- trigonal ZrSn3Se8 (P-3m1, no. 164), +3.38% shear strain between [11-20] and [0001]: PBEsol0 theoretical band gap 1.51 eV
- rhombohedral Ca2Rh3Pt (R-3m, no. 166), at 5 GPa: HSE06 theoretical band gap 0.00 eV
- monoclinic Sr2RuCuZn6 (C2/m, no. 12), +1% biaxial strain in the (001) plane: HSE06 theoretical band gap 0.00 eV
- SnTiSe4 (C2): r²SCAN+D3(BJ) theoretical band gap 0.00 eV
- tetragonal HfRh4In2Si (P4/mmm, no. 123), +2% biaxial strain in the (001) plane, other dimensions held: r2SCAN theoretical band gap 0.00 eV
- rhombohedral ordered Cd0.75Zn0.25S0.5Te0.5 (R3m, no. 160), -1% biaxial strain in the (0001) plane: HISS+SOC theoretical band gap 0.91 eV
- spinel cobalt ferrite, at 3 GPa: r2SCAN theoretical band gap 0.38 eV
- Cd2FeHgTe4 (Pmm2), +1.5% uniaxial strain along [010]: r2SCAN theoretical band gap 0.60 eV
- NbV3Mo2Si2 (Pmm2), +1.5% uniaxial strain along [010]: HISS theoretical band gap 0.00 eV
- Cs2SnPbSe6 (P1), +2% biaxial strain in the (001) plane: HSE06 (remark: doubtful: it relaxed to a cell whose proportions differ from the given one's by over 8%) theoretical band gap 1.43 eV
- monoclinic Cd3Mg3SSe5 (Cm, no. 8): HSE06 theoretical band gap 2.52 eV
- hexagonal Pd2Sn3 (P6_3/mmc, no. 194), -4.5% biaxial strain in the (10-10) plane, other dimensions held: HSE06 theoretical band gap 0.00 eV
- cubic Mn13Sn3 (Pm-3m, no. 221): PBEsol (remark: doubtful) theoretical band gap 0.00 eV
- rhombohedral Cs2K2CdAsP (R-3m, no. 166), R-3m order with 100% unlike pairs: PBEsol theoretical band gap 0.66 eV
- tetragonal Hg2MgTe3 (I4/mmm, no. 139): HSE06 theoretical band gap 0.00 eV
- tetragonal CoIrSi4 (P4/mmm, no. 123): LAK theoretical band gap 0.00 eV
- Bi2S2Te (R3m): optPBE-vdW theoretical band gap 0.76 eV
- tetragonal ZnRhSi2 (P4/nmm, no. 129), +1.5% uniaxial strain along [010]: HSE06 theoretical band gap 0.00 eV
- rhombohedral Y2S2Se (R-3m, no. 166): HSE06+D3(BJ) theoretical band gap 3.16 eV
- VRh8 (I4/mmm), at 6 GPa: LDA theoretical band gap 0.00 eV
- monoclinic Ga4Al2N5P (Cm, no. 8), at 4 GPa: LDA (remark: doubtful: the gap is so narrow that the bands may be crossed or inverted) theoretical band gap 0.10 eV
- RbSiTe2 (I4/mcm): HSE06 theoretical band gap 0.00 eV
- monoclinic La6AgAuO12 (C2/m, no. 12), -4.5% biaxial strain in the (001) plane: HSE06 theoretical band gap 2.71 eV
- monoclinic Sc2IrNi2Pt (C2/c, no. 15), +2.25% shear strain between [001] and [010]: HSE06 theoretical band gap 0.00 eV